Calculated properties

the gas-phase reaction ZnEt2 + HF → ZnEtF + C2H6 by CCSD(T)//PBE0-D3(BJ) (remark: not checked against measurements; the barrier from the reactants' complex may be much higher) → apparent enthalpy barrier of the single step at 298 K, relative to infinitely separated reactants 34.9 kJ mol⁻¹
interstitial H in amorphous In-Ga-Zn oxide (In:Ga:Zn = 5:1:3), 168-atom sample no. 4, Fermi level at the conduction band minimum, against ½H2 by HSE06 (relaxed in HSE06) (remark: a learned potential made the glass; not checked against measurements) → minimum formation energy among the sites for charge +1 -1.30 eV, formation energy of the charge -1 defect at its most stable site, with only hydrides counted in the -1 state 0.95 eV
interstitial H near the interface of amorphous HfO2 on amorphous SiO2, 0.5 Å into the amorphous SiO2 from interface 2, bonded to 1 O at charge +1, bonded to 1 Si at charge -1 by HSE06 hybrid DFT (remark: one site in one model; a metastable level; the H stays a proton, with its electrons on the stack's own atoms; this method missed its lab check) → ε(0/-1) − E_VBM, a-HfO2 2.55 eV, trap depth below the conduction band of amorphous HfO2, 0/-1 transition 3.01 eV, ε(0/-1) − E_VBM, a-SiO2 3.02 eV, trap depth below the conduction band of amorphous SiO2, 0/-1 transition 4.45 eV
molybdenum silicide (MoSi2) [No. 139], isolated [110] nanowire with a diameter of 0.95 nm, made, 24 atoms/cell, cell formula Mo8Si16, 300 K, I ∥ wire axis by PBEsol on rescaled r2SCAN geometries (remark: not checked against measurements; partly reconstructed from the ideal cut; functionals differ widely on its moments; the k-mesh may miscount a channel) → Sharvin conductance 3.90 G₀, ballistic conductance normalised to cross-sectional area 0.429 ×10¹⁵ S/m², bulk-normalized ballistic conductance per area 3.52, CRTA conductivity divided by the bulk value at identical τ 1.40
pristine W(110), reaction MoCp2H2 → C10H11Mo* + H* (by C-H scission; MoCp2H2 = bis(cyclopentadienyl)dihydridomolybdenum) at a full inhibitor layer of acetylacetone (enol) (bound by Hacac → C5H7O2* + ½ H2; 2.7 per nm²), 1.48 nm² slab cell, gas phase at 10 Pa by transition-state theory on rev-vdW-DF2//r2SCAN+rVV10 (remark: not checked against measurements; assumes that the H is carried off; the inhibitors move aside, over an unknown barrier; with estimated vibrations) → lg(r_net / s⁻¹) per site, competing pathways excluded, T = 150 °C -26.1, lg(r_net / s⁻¹) per site, competing pathways excluded, T = 250 °C -21.4, lg(r_net / s⁻¹) per site, competing pathways excluded, T = 350 °C -18.1
•N=Si2 center near the Si3N4 interface with polar Al0.25Ga0.75N surfaces, 5.5 Å into the amorphous Si3N4 from interface 1, the metal face, (0001), of Al0.25Ga0.75N against Si3N4, total charge 0, reaction: N• + H2 → N-H + H by HSE06 hybrid DFT (remark: one path at one site in one model; an end point may not be fully relaxed; more than one step, with one saddle converged; not checked against measurements) → forward barrier height 0.07 eV
amorphous indium gallium zinc oxide with an atomic ratio of In:Ga:Zn = 2:1:1, O atom (bonded to 1 In, 1 Ga and 1 Zn; 1.64 Å from the defect) at interstitial H (charge +1; as a hydroxyl; nearest metals Ga at 2.4 Å, In at 2.5 Å, Zn at 2.6 Å, In at 2.6 Å and Zn at 3.0 Å) by LAK on r2SCAN geometries (remark: such values missed their lab check; a learned potential made the glass) → ¹⁷O quadrupole coupling C_Q (eQV_zz/h) -3.18 MHz
gas-phase dissociation TiCl(OMe)2 → TiCl(OMe) + OCH3 by r2SCAN-D4//ωB97X-D3(BJ) (remark: not checked against measurements) → dissociation energy at 0 K 4.56 eV
gas-phase reaction ZrF3(OH) → ZrF3 + OH by r2SCAN-D4//PBE0-D3(BJ) (remark: not checked against measurements) → bond dissociation enthalpy, ΔH_298 526.7 kJ mol⁻¹
gaseous nPrSH, name: 1-propanethiol by ωB97M-V//ωB97X-D3(BJ) → cation relaxation energy (E_relaxed − E_neutral geometry) -0.07 eV
α-cristobalite SiO2(101) surface with 4.9 single silanol groups per nm², band of the bend of OH bonded to Si (the 3rd highest in wavenumber of 3 such; 3 modes per cell) at the reacting site after the step O-H* + Si(nPr)(OMe)3 → O-Si(nPr)(OMe)2* + MeOH, 1.6 nm² per periodic cell by DFT (PBEsol) (remark: not checked against measurements; the product may have lower forms) → IR intensity per cell with the field normal to the surface 51 km/mol
gas-phase reaction Zr(CH2Ph)(NMe2)3 → Zr(NMe2)3 + CH2Ph by a collision-limit estimate on ωB97M(2)//PBE0-D3(BJ) (remark: not checked against measurements) → upper bound on log10(k∞/s⁻¹) at 200 °C -11.5, upper bound on log10(k∞/s⁻¹) at 300 °C -6.0, upper bound on log10(k∞/s⁻¹) at 400 °C -2.2